Computed values

DD-PBE0 on HSE06 geometries predicts that S on the O site adjacent to an O monovacancy in monoclinic HfO2 (charge -1, spin 1/2, on the O site with 3 Hf at a mean 2.08 Å and the O site with 3 Hf at a mean 2.08 Å, about C1 symmetry, nucleus: Hf with 7 O at 2.07 to 2.26 Å, 3.09 Å from the atom with the most spin) (remark: this charge is never the stable one) has a local spin population from Voronoi analysis of 0.174 electrons.
r2SCAN on HSE06 geometries gives C on the Si site adjacent to O on the C site in 3C-SiC (3C polytype, charge +1, spin 1/2, about C3v symmetry, nucleus: Si with 4 C at 1.87 to 1.94 Å, 3.05 Å from the atom with the most spin, mean of 6 alike) a local spin population from Voronoi analysis of 0.019 electrons.